Simulation summary

Q: What does r2SCAN give for ferroelectric Pca21-phase Hf0.75Zr0.25O2 with uncompensated V_O (1.56% of O sites) (stress-free, one quasi-random Hf24Zr8O63 cell, uniform polarization reversal with the polar and spacer layers swapping roles) (remark: not checked against measurements; another path to the same state is lower)?
A: The ferroelectric switching energy barrier is 78.7 meV per formula unit.